According to r2SCAN+rVV10, the band of the bend of OH bonded to two Zn (the lower in wavenumber of 2 such; one mode per cell) at the reacting site after the step O-H* + O-AlMe2* → (O)2AlMe* + CH4 (earlier: AlMe3 monomer binds at O-H and loses Me as CH4) on OH-terminated amorphous InGaZnO4 (6.9 OH nm⁻²) (1.2 nm² surface cell) (remark: one small patch, and a learned potential made the glass; noisy force constants; the product may have lower forms) has a contrib. of named motion to band of 69 %. At the DFT (r2SCAN) level, the recoil ejection of SiBr from the surface of p(2×2)-reconstructed Si(100) slab (initially adsorbate-free, tilted dimers) with Br added at a surface density of 5.1 nm⁻² (surface-normal impulse toward the vacuum on all of SiBr, linked to the slab by 3 Si–Si bonds, its Si located 2.10 Å below the uppermost atom, 1.18 nm² cell at 0 K) shows a mean length of its Si–Si bonds with the surface prior to the kick of 2.37 Å, a Si–Br distance inside the group before the recoil kick of 2.23 Å and a total Bader charge of the group before recoil of 0.01 e.